Task: estimate the DFT (PBE) result for CrO4W in No. 71 (shear strain of +4.5% between the [001] and [010] directions).
Answer: density of electronic states g(E) within roughly 0.4 eV on either side of the Fermi level 0.194 states/eV per atom, maximum site-projected spin moment 2.678 Bohr magnetons, elastic strain energy 26.29 meV per atom and τ 4.618 GPa

Task: estimate the optB86b-vdW result for FeO12Pb4RuTa2 in No. 139.
Answer: density of electronic states g(E) within roughly 0.4 eV on either side of the Fermi level 0.190 states/eV per atom, spin polarization ratio near the Fermi energy -64.50 % and maximum site-projected spin moment 3.715 Bohr magnetons

Task: estimate the optB88-vdW result for Ir3La in No. 166 (remark: doubtful: the average over energy may be far from the value at the Fermi level itself, and can even change the other way).
Answer: density of electronic states g(E) within roughly 0.4 eV on either side of the Fermi level 0.855 states/eV per atom

Q: What does r2SCAN meta-GGA give for Hf2NbO8Ti in No. 3 (ε_[010] = +0.75%, uniaxial) (remark: doubtful: the average over energy may be far from the value at the Fermi level itself, and can even change the other way)?
A: The density of electronic states g(E) within roughly 0.4 eV on either side of the Fermi level is 0.225 states/eV per atom and the spin polarization ratio near the Fermi energy is 81.44 %.

Task: estimate the DFT (PBE) result for CN3Zr8 in No. 21 (4 GPa).
Answer: density of electronic states g(E) within roughly 0.4 eV on either side of the Fermi level 0.489 states/eV per atom

Task: estimate the r2SCAN meta-GGA result for InMo6S8 in No. 148 (-2.25% biaxial (0001) strain at constant perpendicular cell length) (remark: doubtful).
Answer: density of electronic states g(E) within roughly 0.4 eV on either side of the Fermi level 0.411 states/eV per atom

Q: What does PW91 give for C2Ge4Si5Sn in No. 6 (remark: doubtful)?
A: The density of electronic states g(E) within roughly 0.4 eV on either side of the Fermi level is 0.208 states/eV per atom.

Q: What does r2SCAN+D3(BJ) give for tellurium in No. 12 (remark: doubtful: it relaxed to a cell whose proportions differ from the given one's by over 8%)?
A: The density of electronic states g(E) within roughly 0.4 eV on either side of the Fermi level is 0.288 states/eV per atom and the energy relative to the Pm-3m phase is -2.90 meV per atom.

Task: estimate the MS2 result for pyrite-type rhodium ditelluride.
Answer: density of electronic states g(E) within roughly 0.4 eV on either side of the Fermi level 0.639 states/eV per atom

Task: estimate the r2SCAN meta-GGA result for Mo2NbS8Ta in No. 44 ((010) plane strained biaxially by +2%) (remark: doubtful).
Answer: density of electronic states g(E) within roughly 0.4 eV on either side of the Fermi level 0.335 states/eV per atom

Task: estimate the DFT (PBEsol) result for Ru3NiSi8 in R-3m (on the lattice of Co3NiSi8).
Answer: density of electronic states g(E) within roughly 0.4 eV on either side of the Fermi level 0.403 states/eV per atom

Q: What does r2SCAN meta-GGA give for NbVN2 in P-6m2?
A: The density of electronic states g(E) within roughly 0.4 eV on either side of the Fermi level is 0.142 states/eV per atom and the total energy with respect to the Pmm2-ordered phase is 0.012 meV per atom.

Q: What does DFT (PBEsol) give for CoCuTe4 in P21/c (+3% biaxial strain in the (001) plane, other dimensions held)?
A: The density of electronic states g(E) within roughly 0.4 eV on either side of the Fermi level is 0.451 states/eV per atom, the elastic strain energy is 21.07 meV per atom and the average in-plane stress (tensile positive) is 4.992 GPa.

Q: What does DFT (PBEsol) give for C2SiW in No. 156?
A: The density of electronic states g(E) within roughly 0.4 eV on either side of the Fermi level is 0.329 states/eV per atom.

Q: What does DFT (PBEsol) give for C3HfV4 in No. 194 (ε_[0001] = -2%, uniaxial)?
A: The density of electronic states g(E) within roughly 0.4 eV on either side of the Fermi level is 0.701 states/eV per atom, the elastic strain energy is 4.616 meV per atom and the stress along the uniaxial loading direction (positive for tension) is -6.605 GPa.

Task: estimate the vdW-DF-C09 result for HfO8Ti2W in No. 6 ((001) plane strained biaxially by +1%) (remark: doubtful).
Answer: density of electronic states g(E) within roughly 0.4 eV on either side of the Fermi level 0.421 states/eV per atom

Q: What does r2SCAN+SOC give for N7Nb6Ta in No. 148?
A: The density of electronic states g(E) within roughly 0.4 eV on either side of the Fermi level is 0.399 states/eV per atom.

Task: estimate the LAK result for CN2NbW2 in No. 156 (2 GPa).
Answer: density of electronic states g(E) within roughly 0.4 eV on either side of the Fermi level 0.498 states/eV per atom

Q: What does DFT (PBE) give for MoSi8W3 in No. 12 ((010) plane strained biaxially by +3%)?
A: The density of electronic states g(E) within roughly 0.4 eV on either side of the Fermi level is 0.160 states/eV per atom.

Q: What does DFT-LDA give for LiNa5Se6 in No. 38 (lattice fixed to that of Na5LiS6)?
A: The density of electronic states g(E) within roughly 0.4 eV on either side of the Fermi level is 0.282 states/eV per atom.

Q: What does LDA (VWN) give for AlOs3SiY in No. 194?
A: The density of electronic states g(E) within roughly 0.4 eV on either side of the Fermi level is 0.946 states/eV per atom.

Q: What does DFT (PBEsol) give for CdCoO2 in No. 115 (uniaxial ε_[110] = +1%, ε_⊥ = 0) (remark: doubtful)?
A: The density of electronic states g(E) within roughly 0.4 eV on either side of the Fermi level is 0.500 states/eV per atom.

Q: What does DFT (PBE) give for Ca3BiNbO7 in I4mm (on the lattice of Ca3BiVO7) (remark: doubtful)?
A: The density of electronic states g(E) within roughly 0.4 eV on either side of the Fermi level is 0.125 states/eV per atom.

Q: What does DFT-LDA give for NbSSe in P3m1 (remark: doubtful)?
A: The density of electronic states g(E) within roughly 0.4 eV on either side of the Fermi level is 0.698 states/eV per atom.

Q: What does DFT (PBEsol) give for Cr3N6Nb2W in No. 65?
A: The density of electronic states g(E) within roughly 0.4 eV on either side of the Fermi level is 0.522 states/eV per atom, the spin polarization ratio near the Fermi energy is 2.45 % and the maximum site-projected spin moment is 2.366 Bohr magnetons.

Task: estimate the rSCAN result for O13Ta6 in No. 12 ((001) plane strained biaxially by +2.4%).
Answer: density of electronic states g(E) within roughly 0.4 eV on either side of the Fermi level 0.294 states/eV per atom

Q: What does DFT (PBE) give for TiV2W3N6 in Imm2 (-3% uniaxial strain along [001])?
A: The density of electronic states g(E) within roughly 0.4 eV on either side of the Fermi level is 0.373 states/eV per atom, the elastic strain energy is 16.33 meV per atom and the stress along the uniaxial loading direction (positive for tension) is -18.12 GPa.

Q: What does DFT-LDA give for BN3Sc2 in No. 123?
A: The density of electronic states g(E) within roughly 0.4 eV on either side of the Fermi level is 0.188 states/eV per atom.

Q: What does r2SCAN meta-GGA give for Hf5N6Zr in No. 10?
A: The density of electronic states g(E) within roughly 0.4 eV on either side of the Fermi level is 0.278 states/eV per atom.

Q: What does DFT (PBEsol) give for MgZn2-type TiZn2 ((0001) plane strained biaxially by -3%) (remark: doubtful)?
A: The density of electronic states g(E) within roughly 0.4 eV on either side of the Fermi level is 1.074 states/eV per atom.

Task: estimate the PBE+D3(BJ)+SOC result for Ag9AuInSn in No. 99.
Answer: density of electronic states g(E) within roughly 0.4 eV on either side of the Fermi level 0.296 states/eV per atom

Task: estimate the vdW-DF2 result for HfVSSe3 in P3m1 (+1% uniaxial strain along [1-100]).
Answer: density of electronic states g(E) within roughly 0.4 eV on either side of the Fermi level 0.449 states/eV per atom, spin polarization ratio near the Fermi energy 67.65 % and maximum site-projected spin moment 1.401 Bohr magnetons